DFT results

r2SCAN + spin-orbit coupling gives Bi6TeO12 (space group R-3) a magnitude of the valence-band spin splitting of 0.00 meV, a valence-band spin-splitting constant of 0.00 eV Å, a conduction band spin-splitting energy of 0.00 meV and a k-linear conduction-band spin-splitting coefficient of 0.00 eV Å.
r²SCAN gives Li₈Pb₃ (space group R3̄m) a wavelength of the reflectance dip of 540 nm and a reflectivity at the dip wavelength of 30 %.
r2SCAN+rVV10 predicts that Cl₉In₂Ta₃ (space group C2/m) has a hole eff. mass (2° from [101]) of 1.3 m0, a b-axis hole effective mass of 1.4 m0 and a hole eff. mass (12° from [101̄]) of 3.6 m0.
r²SCAN gives Bi6Zn2Ru8O27 (space group C2) a net magnetization of 0.00 μ_B/atom.
r²SCAN gives Y4TiIr5 (space group P4/mmm) (remark: metallic, and in good metals electrons carry most of the heat) a K/G of 2.60, a longitudinal elastic wave velocity (vl) of 4.39 km s⁻¹, a sound velocity vT (shear mode) of 2.21 km s⁻¹, a Debye sound velocity vD of 2.48 km s⁻¹, a Debye temp. of 277 K and a minimum lattice thermal conductivity of 0.69 W m⁻¹ K⁻¹.
r²SCAN predicts that La2Co2Br (space group P-6m2) has a calculated bandgap of 0.00 eV.
r²SCAN gives Heusler Ru2MnSi (space group Fm-3m) a R at λ = 450 nm of 51 %, a R at λ = 550 nm of 51 %, a R at λ = 633 nm of 53 % and a R at λ = 650 nm of 53 %.
r2SCAN+rVV10 predicts that Ag₂Br₈Pu (space group C2/m) has a largest sphere-integrated spin magnetic moment of 4.08 Bohr magnetons.
r2SCAN+U+rVV10 predicts that TlCrVCl6 (space group P-31c) has a site-projected magnetic moment of Cr of 2.82 Bohr magnetons and a site-projected magnetic moment of V of 2.45 Bohr magnetons.
r2SCAN+rVV10 gives Cl₈Li₂OsRb (space group P1̄) a nearest-neighbour Li–Cl distance of 2.25 Å, a nearest-neighbour Os–Cl distance of 2.28 Å and a nearest-neighbour Rb–Cl distance of 3.42 Å.
r²SCAN predicts that Na2Si2O5 (space group Pna21) has a nearest-neighbour Si–O distance of 1.58 Å and a nearest-neighbour Na–O distance of 2.29 Å.
r²SCAN gives AlBaIn₄Mg₂ (space group R3̄m) an unscreened intraband plasma energy of 5.37 eV, a lowest bare plasma energy over all polarisations of 2.56 eV, a lowest-energy plasmon of 10.70 eV, a −ε1/ε2 at 633 nm of 0.72, a solar absorptance αs (opaque) of 25 % and a daylight transmission at 10 nm thickness of 18 %.